First-principles data

formula & symmetry & system & functional & remark & result \\
\hline
a single Na adatom on Si(100)-(2×1), with one OH and one H on each dimer, and every OH on the same side of the row & - & - & transition-state theory on HSE06//r²SCAN+rVV10 with r²SCAN+rVV10's prefactor & the same calculation in r2SCAN+rVV10 missed its lab check on barriers; may depend on the cell and k-mesh & rate per path of hopping in the second easiest direction (25 °C) 0.022 s⁻¹; rate per path of hopping in the second easiest direction (100 °C) 15 s⁻¹; rate per path of hopping in the second easiest direction (250 °C) 25000 s⁻¹; rate per path of hopping in the second easiest direction (400 °C) 1.5e+06 s⁻¹ \\
the reaction SiH3Cl* → SiH2Cl* + H* on Co/Si-terminated CoSi(100) precovered with 4.3 PF3 per nm² & - & 1.17 nm² cell & r²SCAN+rVV10//rev-vdW-DF2 & not checked against measurements; it may split as it lands; the slab's lower magnetic state isn't used & reaction energy (each species adsorbed separately) -0.03 eV \\
amorphous oxide of Ga and Zn in the atomic ratio 1:2 & - & O atom (bonded to 4 Zn; to 3 Zn without the defect; 3.29 Å from the defect) at an O vacancy with one H 3.9 Å away (charge -1; as H on metal; the missing O was bonded to 4 Zn; the metals nearest to the vacant site are Zn at 1.6 Å, Zn at 1.8 Å, Zn at 1.9 Å, Zn at 2.1 Å and Zn at 2.9 Å) & HSE06 on r²SCAN geometries & such values missed their lab check; a learned potential made the glass; it may ionize in a larger cell; metals trap two of the electrons, and in HSE06 such forms are almost never as stable as charge +1 & quadrupole coupling C_Q of ¹⁷O -2.70 MHz \\
the aqueous conversion of [Ce(C4H2O4)(H2O)8]⁺ (capped square antiprismatic, doublet, ligand bound by 1 carboxyl O) to [Ce(C4H2O4)(H2O)7]⁺ (dodecahedral, doublet, ligand bound by 1 carboxyl O) & - & balanced by liquid water; ligand, in any protonation state: maleate & LC-ωPBE-D3(BJ)/SMD//B3LYP-D4 with no outer waters & not checked against measurements & standard Gibbs energy change at 25 °C -12.2 kJ/mol \\
the reaction WOCl4(g) + 5 SiH2I2(g) → WSi2(s) + 2 SiCl2(g) + SiO(g) + 10 HI(g) & - & - & CCSD(T) with measured sublimation enthalpies and rev-vdW-DF2's formation energy of the solid & - & reaction enthalpy at 298 K 6.69 eV \\
hydroxylated bixbyite In2O3(111), with 3.4 bridging OH per nm² & - & reaction O-InCl2* + H2O → O-InCl(OH)* + HCl (co-reactant's ligand exchange; following O-H* + InCl3 → O-InCl2* + HCl; the grafted In is bonded to one O and one OH of the surface), 1.78 nm² cell & rev-vdW-DF2//r²SCAN+rVV10 & not checked against measurements & adsorption energy before reaction (negative if bound) -0.98 eV; reaction energy (from the separated reactants to the separated products) 0.81 eV; reaction energy (from the separated reactants to the adsorbed products, before desorption) 0.54 eV; desorption energy of the gaseous product 0.28 eV \\
an O vacancy near the interface of amorphous HfO2 on amorphous Al2O3 & - & 5.5 Å into the amorphous HfO2 from interface 1 & r2SCAN & one site in one model; shallow levels aren't counted; a lower structure may be missing & stable charge with the Fermi level at the VBM of amorphous HfO2 2 e; stable charge with the Fermi level at the CBM of amorphous HfO2 0.00 e \\
Si–Si bond rupture in aqueous medium with HF2⁻ as the etching species (silicon represented by the cluster Si(OH)3–SiH2F) & - & plus 3 explicit H2O, etchant conc. 1 M, proceeding associatively & ωB97M-V/SMD//B3LYP-D4 & this method missed its lab check & gas-phase electronic part of the Gibbs energy barrier at 25 °C -126.1 kJ/mol; continuum solvation part of the Gibbs energy barrier at 25 °C 108.9 kJ/mol; zero-point part of the Gibbs energy barrier at 25 °C 14.2 kJ/mol; thermal enthalpy part of the Gibbs energy barrier at 25 °C -3.4 kJ/mol; entropic (-TΔS) part of the Gibbs energy barrier at 25 °C 61.2 kJ/mol \\
amorphous SiOₓ with x = 1.5 (modelled as Si44O66) & - & reaction Si-Si + H2 → Si-H + H-Si of one molecule with one Si-Si bond, at one 2.36 Å bond picked for a low transition state and for a low product, with the attacked Si bonded to 2 O and 2 Si, and the leaving Si to 2 O and 2 Si at angles of 100°, 101° and 108° to the bond & r²SCAN+rVV10 & this method missed its lab check on reaction energies; the glass is a bond-switching model & free energy of reaction (each gas at 1 bar, 25 °C) -0.29 eV; free energy of reaction (each gas at 1 bar, 400 °C) 0.21 eV; free energy of reaction (each gas at 1 bar, 900 °C) 0.88 eV \\
non-crystalline In–Ga–Zn oxide with [In]:[Ga]:[Zn] = 1:1:2 & - & O atom (bonded to 1 Ga and 3 Zn at 1.87 to 2.06 Å), quenched structure 7, no defects & r2SCAN & such values missed their lab check; a learned potential made the glass & quadrupole coupling C_Q of ¹⁷O -2.89 MHz; field-gradient asymmetry η 0.55 \\
amorphous In-Ga oxide (In:Ga = 1:2) & - & Ga atom (bonded to 4 O and 1 H; to 5 O without the defect; 2.00 Å from the defect) at an O vacancy holding one H (charge -1; as H on metal; the missing O was bonded to 3 Ga; nearest metals Ga at 1.6 Å, Ga at 2.1 Å, Ga at 2.9 Å, In at 3.1 Å and In at 3.4 Å) & r2SCAN & not checked against measurements; a learned potential made the glass; metals trap two of the electrons, and in HSE06 such forms are almost never as stable as charge +1; includes a lasting rearrangement of the glass; without the cell's charged background, about 0.2 eV higher per unit of positive charge; with the core hole its sign may differ & initial-state Ga 1s binding-energy shift (relative to its element's mean in the defect-free film) 0.47 eV; initial-state Ga 1s binding-energy shift (relative to the same atom without the defect) 0.60 eV \\
S in place of one Zr atom 1.1 Å below the Si-terminated ZrSi2(021) surface & - & axes c < a < b, S relaxes off the site & rev-vdW-DF2 & this method missed its lab check on pure metals; metastable, as the impurity lies lower away from the site & substitution energy (S taken from gaseous H2S minus H2, Zr returned to solid Zr) 2.35 eV; segregation energy (from the like site 4.6 Å deep, negative if this site is favored) -1.50 eV \\
Ir(111), with a quarter layer of O in fcc hollows (2×2), after adsorbing 15.7 F per nm² & - & reaction 1/2 F2(g) → F(surface), 1.02 nm² cell & r²SCAN+rVV10 & this method missed its lab check; a rebuilt layer, which a real surface needn't reach & mean reaction energy (from zero up to this coverage) -2.21 eV; mean reaction energy (from 11.8 per nm² up to this coverage) -1.92 eV \\
non-crystalline In–Ga–Zn oxide with [In]:[Ga]:[Zn] = 2:1:2 & - & O atom (bonded to 1 In, 1 Ga and 1 Zn; 2.68 Å from the defect) at an O vacancy holding two H (charge +2; as one H on metal and a hydroxyl; the missing O was bonded to 1 In, 1 Ga and 1 Zn; nearest metals Ga at 1.7 Å, In at 2.3 Å, Zn at 2.4 Å, In at 3.3 Å and Zn at 3.4 Å) & r2SCAN & not checked against measurements; a learned potential made the glass; without the cell's charged background, about 0.2 eV higher per unit of positive charge; with the core hole its sign may differ & initial-state O 1s binding-energy shift (relative to its element's mean in the defect-free film) 0.27 eV; initial-state O 1s binding-energy shift (relative to the same atom without the defect) -0.10 eV \\
titanium monocarbide & Fm-3m, No. 225 & F interstitial (F_i), most stable configuration, F on the site of a displaced C atom, 6 Ti and 1 C neighboring F, host C left off lattice positions & r2SCAN & rough, from a coarse k-mesh & relaxation volume 9.1 Å³ \\
aqueous cleavage of the Ge-O bond of GeH2(GeH3)-OH (a cluster model of germanium) by F⁻ & - & plus 3 explicit H2O, etchant conc. 1 M, proceeding associatively & PBE0-D3(BJ)/SMD//B3LYP-D4 & this method missed its lab check; the change with temperature is unreliable; rough, as its top isn't a saddle & log10 of the Eyring rate per bond in s⁻¹ (80 °C, 1 mol/L of etchant) -0.8 \\
InGaZnO4 quenched into the amorphous state at 3 K ps⁻¹ & - & Ga atom (bonded to 4 O; 3.42 Å from the defect) at an O vacancy (charge 0; the missing O was bonded to 2 In and 2 Zn; nearest metals In at 1.9 Å, In at 1.9 Å, Zn at 2.2 Å, Zn at 2.3 Å and Ga at 3.4 Å) & HSE06 on r²SCAN geometries & such values missed their lab check; a learned potential made the glass & quadrupole coupling C_Q of ⁷¹Ga -16.6 MHz \\
gallium(III) nitride & P63mc, No. 186 & ordered alloy with Si substituting for 1 of 8 Ga atoms, B4 parent lattice, cell formula Ga7SiN8, cell symmetry P3m1, total charge 0, tensile axis [0001], uniaxial stress conditions & RPBE & - & true tensile stress (at 1% tensile strain) 2.52 GPa; true tensile stress (at 2.5% tensile strain) 6.29 GPa; true tensile stress (at 5% tensile strain) 12.0 GPa; true tensile stress (at 7.5% tensile strain) 16.3 GPa; true tensile stress (at 8.8% tensile strain) 17.7 GPa; true tensile stress (at 10% tensile strain) 18.5 GPa \\
β-gallia & C2/m, No. 12 & Li-N pair (LiGa–NO), charge +1, spin 1, on the Ga site with 4 O at a mean 1.84 Å and the O site with 3 Ga at a mean 1.91 Å, about C1 symmetry, nucleus: O with 3 Ga at 1.84 to 1.92 Å, 2.61 Å from the atom with the most spin & PBEsol on HSE06 geometries & - & isotropic ¹⁷O hyperfine coupling a -9.49 MHz; axial ¹⁷O hyperfine coupling b (A∥ = a + 2b) -2.55 MHz; quadrupole coupling eQVzz/h of ¹⁷O 6.97 MHz; net spin on the atom (in its Voronoi cell) 0.034 electrons \\
C & Fd-3m & I on C's site, in the growth that favours it most, with chemical potentials relative to the elements of -1.06 eV for I and 0.12 eV for C & r²SCAN with HSE06 band edges & not converged with the cell's size; not checked against measurements & formation energy with Fermi level at valence band top (charge -2) 34.27 eV \\
decomposition of adsorbed CH3C to adsorbed CH3 and adsorbed atomic carbon on Al-terminated NiAl(100) & - & - & rev-vdW-DF2 & not checked against measurements & reaction energy (each species adsorbed separately) -0.61 eV \\
reconstructed bare m-HfO2 (001), with O swapped for 2 Cl at 0.9 nm⁻² & - & recoil ejection of HfCl from the surface, individual trajectory after a 20.65 eV surface-normal kick toward the vacuum on HfCl as a whole, linked to the slab by 4 Hf–O bonds, its Hf located 1.77 Å below the uppermost atom, 1.06 nm² cell at 0 K & r²SCAN molecular dynamics & may be off, as the trajectory didn't conserve energy well & gain in potential energy (at 117.64 fs) 11.80 eV; gain in potential energy (at 144.55 fs) 13.68 eV; gain in potential energy (at 177.55 fs) 14.61 eV; gain in potential energy (at 222.55 fs) 15.10 eV; gain in potential energy (at 273.54 fs) 15.27 eV \\
amorphous In-Ga-Zn oxide (In:Ga:Zn = 2:3:1) & - & H atom (neighbours Ga at 1.56 Å (which has 3 O), In at 2.34 Å (4 O); nearest O at 2.69 and 2.75 Å; H at 2.15 Å) at an O vacancy holding two H (charge 0; as two H on metals; the missing O was bonded to 1 In and 2 Ga; nearest metals Ga at 2.0 Å, In at 2.1 Å, Ga at 2.5 Å, In at 3.0 Å and Ga at 3.4 Å) & HSE06 on r²SCAN geometries & such values missed their lab check, which had only other elements; a learned potential made the glass & quadrupole coupling C_Q of ²H 0.079 MHz; field-gradient asymmetry η 0.12 \\
V_O–2H complex near the Al2O3/Ga-terminated GaAs(001) interface & - & 0.1 Å into the amorphous Al2O3 from interface 1, the upper cation-terminated (001) face of GaAs against Al2O3 & HSE06 & one site in one model; not checked against measurements & binding energy (positive if bound) relative to 2 free H atoms (charge -1 before and after) 4.59 eV \\
Al3Sc & Pm-3m & free-standing 2.53 nm diameter [100] nanowire, 120 atoms per repeat, as Al90Sc30 & PBEsol on rescaled r²SCAN geometries & this method missed its lab check on elements' work functions & work function 3.88 eV \\
gaseous ScCp2(SiH3)⁺ & - & doublet, rearranged, cation of: bis(cyclopentadienyl)(silyl)scandium & ωB97X-D3(BJ) & - & Hirshfeld charge on the Sc atom 0.45 e; Hirshfeld spin population on the Sc atom 0.18 \\
Br adsorbed on clean GaAs(110), coverage 3.0 nm⁻² & - & reaction 1/2 Br2(g) → Br(surface), 1.35 nm² surface cell & r²SCAN+rVV10 & this method missed its lab check on metals; a rebuilt layer, which a real surface needn't reach & mean reaction energy (from zero up to this coverage) -1.75 eV; mean reaction energy (from 1.5 per nm² up to this coverage) -2.02 eV \\
θ-aluminium oxide & C2/m, No. 12 & N-N pair (NO–NO), charge -1, spin 1/2, on the O site with 3 Al at a mean 1.79 Å and the O site with 3 Al at a mean 1.79 Å, about C2h symmetry, nucleus: Al with 1 N at 1.85 Å and 5 O at 1.90 to 2.05 Å, 1.85 Å from the atom with the most spin, mean of 2 alike & r²SCAN on HSE06 geometries & this charge is never the stable one & quadrupole coupling eQVzz/h of ²⁷Al -11.1 MHz; net spin on the atom (in its Voronoi cell) 0.001 electrons \\
nonpolar orthorhombic Pbcn ZrO2 co-doped with 3.12% Sc on the cation sublattice and 1.56% Cl on the anion sublattice & - & unstressed, disorder represented by a single Zr31ScO63Cl quasirandom cell & r²SCAN+rVV10 & not checked against measurements & shortest edge of the pseudocubic cell 5.023 Å; middle edge of the pseudocubic cell 5.211 Å; longest edge of the pseudocubic cell 5.658 Å \\
oxygen vacancy near the interface of silicon (001) with Al2O3 & - & 0.5 Å into amorphous Al2O3 from interface 2 = lower (001) Si face against Al2O3, 1 Al + 1 Si coordinated site & HSE06 & one site in one model; a metastable level; includes a wider rearrangement of the stack; not converged with the cell's size; a lower structure may be missing; this method missed its lab check & transition level above valence band of Si (+2/+1) 0.52 eV; transition level below conduction band of Si (+2/+1) 0.61 eV; transition level above valence band of amorphous Al2O3 (+2/+1) 3.90 eV; transition level below conduction band of amorphous Al2O3 (+2/+1) 1.54 eV \\
a single Co adatom on Cu(100) with Cr in a quarter of its top layer & - & - & PBEsol & the added element's arrangement is assumed & distance to the nearest Cr atom (at its lowest site) 2.21 Å; height above the clean surface's outermost atom (at its lowest site) 1.28 Å; Bader charge (at its lowest site) -0.10 e; magnitude of its Hirshfeld spin moment (at its lowest site) 1.44 μB \\
2H-MoTe2:Re (P63/mmc, [Re] = 2.6×10²⁰ cm⁻³, 2% of Mo sites) & - & bulk, neutral dopants in a periodic supercell, pristine r2SCAN+rVV10 lattice constants, C2v site symmetry, SOC neglected & LAK on r²SCAN+rVV10 geometries & not checked against measurements; another form is close in energy, and other methods may prefer it & calculated mean energy of the majority-spin impurity band in the gap (above the valence band edge) 0.41 eV; calculated bottom of the majority-spin impurity band in the gap (above the valence band edge) 0.38 eV; calculated top of the majority-spin impurity band in the gap (above the valence band edge) 0.43 eV; filling of the majority-spin impurity band in the gap 100 %; share on Re of the majority-spin impurity band in the gap 21 %; share on Re's neighbors of the majority-spin impurity band in the gap 10 % \\